Ag substituting for Au in B20 AuBe (on 1 of 16 sublattice sites) was studied in PBE (remark: doubtful), where its N(E) within ~0.4 eV of E_F equals 0.201 states/eV per atom.

Cu4SnN4 (space group P-43m) was studied in PBEsol, where its N(E) within ~0.4 eV of E_F equals 0.708 states/eV per atom.

Within PBEsol, Al substituting for Ge in Sr2Ni2SiGe (space group Pmm2) (1 in 4) is found to have a N(E) within ~0.4 eV of E_F of 0.791 states/eV per atom.

Within rVV10, Cl substituting for Te in Hf2S2SeTe (space group P3m1) (on 1 of 4 sublattice sites) is found to have a N(E) within ~0.4 eV of E_F of 0.301 states/eV per atom.